With r2SCAN, we obtain for LaScGa4 (P6/mmm, hexagonal) a volume of 20.3 Å³ per atom.